Calculated properties

Task: estimate the DFT (PBE) result for LaYNb2O8 [C2] (-0.5% uniaxial strain along [010]).
Answer: maximum first-shell La–neighbour separation r_max 2.515 Å and mean ε_trans 0.085 %

Task: estimate the r2SCAN meta-GGA result for monoclinic LaBi3O8 [Cm] ((100) plane strained biaxially by +1.5%).
Answer: maximum first-shell La–neighbour separation r_max 2.634 Å and εzz (z normal to the (100) plane) -1.052 %

Q: What does PBE+D3(BJ) give for monoclinic LaYC2I2 [Cm] ((001) plane strained biaxially by +1.2%)?
A: The maximum first-shell La–neighbour separation r_max is 2.851 Å and the εzz (z normal to the (001) plane) is -0.776 %.

Q: What does DFT (PBE) give for La3NbO7 [Cmcm] (-1.5% uniaxial strain along [100])?
A: The maximum first-shell La–neighbour separation r_max is 2.750 Å and the mean ε_trans is 0.571 %.

Task: estimate the DFT (PBE) result for La2Ag3Pd3Al4 [Amm2] (-1.6% biaxial strain in the (100) plane).
Answer: maximum first-shell La–neighbour separation r_max 3.665 Å and εzz (z normal to the (100) plane) 1.363 %

Task: estimate the DFT (PBEsol) result for La4Mn3FeSi4 [Pmm2] (+1.5% biaxial strain in the (001) plane).
Answer: maximum first-shell La–neighbour separation r_max 3.318 Å and εzz (z normal to the (001) plane) -2.433 %

Q: What does r2SCAN meta-GGA give for orthorhombic CaLaAuSi3 [Amm2] ((001) plane strained biaxially by -1.5%)?
A: The maximum first-shell La–neighbour separation r_max is 3.311 Å and the εzz (z normal to the (001) plane) is 0.886 %.

Q: What does r2SCAN meta-GGA give for monoclinic La4Y2O9 [C2/m] ((100) plane strained biaxially by -1.5%)?
A: The maximum first-shell La–neighbour separation r_max is 2.940 Å and the εzz (z normal to the (100) plane) is 1.764 %.

Task: estimate the r2SCAN meta-GGA result for Na2LaYO4 [C2/m] (-1% uniaxial strain along [100]).
Answer: maximum first-shell La–neighbour separation r_max 2.436 Å and mean ε_trans 0.112 %

Q: What does DFT (PBEsol) give for orthorhombic Ba2LaTaO6 [Pmm2] (at a pressure of 4 GPa)?
A: The maximum first-shell La–neighbour separation r_max is 2.391 Å and the dilatation ΔV/V is -6.271 %.

Task: estimate the r2SCAN meta-GGA result for monoclinic KLaSiS4 [P2_1/m] (uniaxially strained by -1% along [100]).
Answer: maximum first-shell La–neighbour separation r_max 2.984 Å and mean ε_trans 0.270 %

Task: estimate the r2SCAN meta-GGA result for orthorhombic LaZrNO2 [Pmma] (at a pressure of 5 GPa).
Answer: maximum first-shell La–neighbour separation r_max 2.411 Å and dilatation ΔV/V -2.788 %

Task: estimate the r2SCAN meta-GGA result for orthorhombic LaAu [Cmcm] ((001) plane strained biaxially by +0.5%).
Answer: maximum first-shell La–neighbour separation r_max 3.262 Å and εzz (z normal to the (001) plane) -0.580 %

Q: What does DFT (PBE) give for LaAlRu [Imma]?
A: The maximum first-shell La–neighbour separation r_max is 2.809 Å.

Q: What does DFT (PBEsol) give for orthorhombic RbLaCuO3 [Imm2] (at a pressure of 2 GPa)?
A: The maximum first-shell La–neighbour separation r_max is 2.710 Å and the dilatation ΔV/V is -1.944 %.

Q: What does DFT (PBEsol) give for orthorhombic KLaTi2O6 [Amm2] ((001) plane strained biaxially by +1%)?
A: The maximum first-shell La–neighbour separation r_max is 2.780 Å and the εzz (z normal to the (001) plane) is -0.657 %.

Task: estimate the DFT (PBEsol) result for orthorhombic LaMnSi2 [Cmcm] ((100) plane strained biaxially by -1%).
Answer: maximum first-shell La–neighbour separation r_max 3.304 Å and εzz (z normal to the (100) plane) 0.891 %

Task: estimate the DFT (PBEsol) result for monoclinic La4B2N5 [C2/m] (uniaxially strained by +0.8% along [100]).
Answer: maximum first-shell La–neighbour separation r_max 2.994 Å and mean ε_trans -0.217 %

Q: What does DFT (PBEsol) give for LaY3O6 [Cm] (+1.6% uniaxial strain along [001])?
A: The maximum first-shell La–neighbour separation r_max is 2.836 Å and the mean ε_trans is -0.640 %.

Task: estimate the DFT (PBE) result for orthorhombic KLaSi4 [Pmmm].
Answer: maximum first-shell La–neighbour separation r_max 3.375 Å

Task: estimate the DFT (PBEsol) result for monoclinic LaCuS2 [P2_1/c] (uniaxially strained by +1% along [010]).
Answer: maximum first-shell La–neighbour separation r_max 3.488 Å and mean ε_trans -0.339 %

Task: estimate the DFT-LDA result for orthorhombic lanthanum tantalate (LaTaO4) [Cmc2_1] ((001) plane strained biaxially by +1.5%).
Answer: maximum first-shell La–neighbour separation r_max 2.959 Å

Task: estimate the DFT (PBE) result for monoclinic La2Y3LuO9 [Cm] ((100) plane strained biaxially by -1%).
Answer: maximum first-shell La–neighbour separation r_max 2.840 Å and εzz (z normal to the (100) plane) 1.095 %

Q: What does DFT (PBEsol) give for orthorhombic lanthanum lutetium oxide (LaLuO3) [Pnma] ((010) plane strained biaxially by +1.6%)?
A: The maximum first-shell La–neighbour separation r_max is 2.971 Å and the εzz (z normal to the (010) plane) is -1.564 %.